D022 TaPd3 (space group #139) | PBE | electronic density of states near the Fermi level (within about 0.2 eV): 0.376 states/eV per atom | average electron speed at the Fermi level: 5.154 10⁵ m/s
pyrite-type AuSb2, Pb(Sb) center, 1 of 16 replaced | PBE | electronic density of states near the Fermi level (within about 0.4 eV): 0.446 states/eV per atom
ordered Hf0.25Ti0.75Si (space group #6), As(Si) center (site 7 of 8), doped with 6.25% arsenic | PBEsol | unit-cell parameter a: 6.555 Å | lattice constant b: 3.668 Å | lattice constant c: 10.07 Å | average bond length at the dopant site (9 nearest neighbors): 2.607 Å | relative change in volume per atom: 0.352 %
(110)-oriented IrRhAl2 surface (space group #123), 8.4 Å slab | r2SCAN | avg. NN distance rNN: 2.537 Å | film thickness t from the outermost nuclear positions: 6.478 Å | shortest interatomic distance: 2.498 Å